PbMgKCs in P21/m by r2SCAN → E_f -0.24 eV per atom
Ga5NAs3Sb in R3m by PBEsol → mass density 5.489 g/cm3, ⟨dNN⟩ 2.322 Å, a-axis length 3.917 Å, lattice parameter c 48.43 Å, average distance from the Ga site to the atoms in its nearest-neighbour shell 2.411 Å